Computed values

bilayer of α-In2Se3 (fourfold side up) on α-In2Se3 (fourfold side down) in AbBcA AcBbA stacking, under a vertical pressure of 8 GPa, sites lettered from the bottom, anions in capitals
functional: r2SCAN+rVV10
remark: not checked against measurements; a layer's own planes slip at some shifts, so it may keep its form only by symmetry; the stacking is a saddle in r2SCAN+rVV10 once the layers' own planes may shear
energy (enthalpy) relative to AbBcA BaCcB stacking: 650.62 meV per unit cell
interlayer distance between facing atomic planes: 3.188 angstrom